Calculations on C16H24N6O8 (P-1) with r²SCAN+rVV10 yield an elastic constant (C45) of 12.1 GPa, an elastic constant (C46) of 8.2 GPa and an elastic constant (C56) of 7.6 GPa.
Calculations on Ag2CoPdF6 (P-1) with r²SCAN+U yield an elastic constant (C24) of -6.2 GPa, an elastic constant (C25) of -14.4 GPa, an elastic constant (C26) of 2.2 GPa, an elastic constant (C34) of -9.3 GPa, an elastic constant (C35) of -2.8 GPa and an elastic constant (C36) of 11.6 GPa.
Calculations on Pt3Pd4Cr (Immm) with DFT-r2SCAN yield an elastic constant (C11) of 265 GPa, an elastic constant (C12) of 180 GPa, an elastic constant (C13) of 185 GPa, an elastic constant (C22) of 270 GPa, an elastic constant (C23) of 169 GPa and an elastic constant (C33) of 266 GPa.
Calculations on In5ScLa4 (P4/mmm) with DFT-r2SCAN yield an elastic constant (C11) of 66.8 GPa, an elastic constant (C12) of 43.2 GPa, an elastic constant (C13) of 48.1 GPa, an elastic constant (C33) of 72.7 GPa, an elastic constant (C44) of 40.0 GPa and an elastic constant (C66) of 45.1 GPa.